Computed values

HISS run on interstitial O near the interface of Al2SiO5 on GaN(0001), 5.4 Å into the GaN from interface 2, the N face, (000-1), of GaN against Al2SiO5, bonded to 4 Ga at charge +2, bonded to 3 Ga at charge -2 (remark: one site in one model; the same calculation in HSE06 missed its lab check) finished: Et − Ev (0/-2), GaN = 3.35 eV
PBEsol ΔSCF on HSE06 geometries run on SiO2/4H-SiC(11-20) system with nitrogen incorporation, Si atom (bonded to 1 H at 1.49 Å and 4 O at 1.67 to 1.75 Å; bonded to the added H; 3.5 Å into the amorphous SiO2 from the interface) at interstitial H (charge -1; 3.5 Å into the amorphous SiO2 from the interface) in a stack (remark: atoms' shifts narrowly missed their lab check; one small model of the interface; the frozen core made Si's shifts 12% too large in test molecules; includes this model's interface dipole) finished: Si 2p XPS chemical shift from the mean binding energy in the defect-free 4H-SiC interior = 0.55 eV, silicon 2p chemical shift excluding final-state screening, referred to the average photoemission line inside the defect-free SiC (4H polytype) = -0.75 eV, final-state (FS) part of the silicon 2p photoemission line shift from the interior average of the 4H-SiC in the absence of the defect = 1.30 eV
transition-state theory with Eckart tunneling on PW6B95-D3(BJ)//ωB97X-D3(BJ) run on homogeneous gas-phase protolytic reaction between Ga(C2H5)(NH2)2 and NH3 producing Ga(NH2)3 and C2H6 (remark: the same calculation in ωB97M-V missed its lab check on rates) finished: log10 k at 100 °C (high-pressure limit, k in cm³ molecule⁻¹ s⁻¹) = -28.6, log10 k at 200 °C (high-pressure limit, k in cm³ molecule⁻¹ s⁻¹) = -25.6, log10 k at 300 °C (high-pressure limit, k in cm³ molecule⁻¹ s⁻¹) = -23.6, log10 k at 400 °C (high-pressure limit, k in cm³ molecule⁻¹ s⁻¹) = -22.1
ωB97X-D3(BJ) run on gas-phase reaction Hf(CH3O)(MeCp)2(CH3) + cyclo[CH2SiH2CH2SiH2] → Hf(CH2SiH2CH2SiH2OCH3)(MeCp)2(CH3), second reactant: a molecular model of a carbosilane ring of two Si; surface modeled: a low-k organosilicate finished: r(Hf–O) of the reacting bond in the first reactant = 1.95 Å, Mayer bond order in reactant 1 of the Hf–O bond involved in the reaction = 1.03, Hf partial charge in the first reactant (Hirshfeld scheme) = 0.56 e, length of the reacting Si–C bond in the second reactant = 1.89 Å, Si-C Mayer BO (reacting bond, reactant 2) = 1.03, reaction-site Si charge in the second reactant from Hirshfeld population analysis = 0.34 e
ωB97M-V//r2SCAN+rVV10 with a CCSD(T) cluster correction run on α-quartz SiO2(0001) slab with 9.7 F nm⁻² on the surface, etch step (*O)2SiF2 + CF3(g) → (*O)SiF2(CF3) + *O• (CF3• breaking the Si-O back bond, from the Si side), 1.44 nm² supercell (remark: this method missed its lab check on barriers; semilocal DFT tends to lower or remove radicals' barriers) finished: forward activation barrier starting from the adsorbed reactant = 3.08 eV, transition-state energy relative to the separated reactants = 2.93 eV, reverse reaction barrier = 0.31 eV, effective barrier, defined as the largest rise from any state to a later state = 3.08 eV
transition-state theory on RPBE run on a single Co adatom at a close-packed step of fcc Co(100) (remark: the same calculation in r2SCAN+rVV10 missed its lab check on barriers) finished: hop frequency per pathway for crossing the descending step at 25 °C = 4.8e-06 s⁻¹, hop frequency per pathway for crossing the descending step at 100 °C = 0.019 s⁻¹, hop frequency per pathway for crossing the descending step at 250 °C = 250 s⁻¹, hop frequency per pathway for crossing the descending step at 400 °C = 47000 s⁻¹
HSE06 on r2SCAN+rVV10 geometries run on La-doped polar orthorhombic ZrO2 (Pca2₁) with La on 6.25% of cation sites and charge-compensating vacancies on 1.56% of O sites, film orientation (111), -3% biaxial strain, single quasi-random Zr30La2O63 supercell, lowest unconstrained path located for switching 32 formula units (remark: not checked against measurements) finished: energy barrier to polarisation reversal, ΔEb = 34.3 meV per formula unit
optB88-vdW//rev-vdW-DF2 run on H2 dissociation (H2* → 2 H*) on Mo(321) with 2.4 preadsorbed Cp ligands per nm², supercell area of 1.67 nm² (remark: the same calculation in rev-vdW-DF2 missed its lab check on clean surfaces' barriers; the layer has a lower arrangement that the search missed; the clean surface's cell may differ in width) finished: ΔETS relative to the clean surface (gas-phase reference for both) = 0.08 eV
HSE06 ΔSCF on r2SCAN geometries run on a-GaZnO (Ga:Zn = 2:1), O atom (neighbours Ga at 1.91 Å (which has 4 O), Ga at 1.97 Å (4 O), Ga at 2.09 Å (5 O), Zn at 2.25 Å (4 O); 2.0 Å from the defect) at an O vacancy (charge +2; the missing O was bonded to 2 Ga and 1 Zn; nearest metals Zn at 1.9 Å, Ga at 1.9 Å, Ga at 3.0 Å, Zn at 3.3 Å and Ga at 3.5 Å) (remark: not checked against measurements; a learned potential made the glass; without the cell's charged background, about 0.2 eV higher per unit of positive charge) finished: ΔEB(O 1s) with respect to the pristine-film O average = 1.01 eV
RPBE on r2SCAN geometries run on adsorbate-free NiO(100), recoil ejection of Ni from the surface, Ni atom 0.01 Å below the topmost atom, with 5 Ni-O bonds to the surface, recoil along the outward surface normal, 1.38 nm² cell, 0 K (remark: not checked against measurements) finished: neutral Ni removal energy at frozen geometry = 5.12 eV
r2SCAN meta-GGA run on zinc-blende SiGe (F-43m), Fe on Si's site, an ordered alloy, in its lowest form at each charge (remark: one charge would lose its carrier to a band; not checked against measurements) finished: charge-state transition level (-2/-1) referenced to the VBM = 0.87 eV, rate of change with pressure of ET − EV for the (-1/-2) level = 0 meV/GPa, linear pressure coefficient of E_CBM − ε(-1/-2) = -17 meV/GPa
r2SCAN ΔSCF on r2SCAN+rVV10 geometries run on α-Al2O3(0001) after hydroxylation, with 5.1 OH/nm² in terminal and 5.1 OH/nm² in bridging positions, C atom (bonded to H and 2 C) of intact adsorbed acetylacetone (enol), surface coverage 0.73 nm⁻² (remark: a bond of the surface opens) finished: C 1s binding energy (referenced to the vacuum level of the adsorbate-free surface, calibrated to one measured line) = 290.91 eV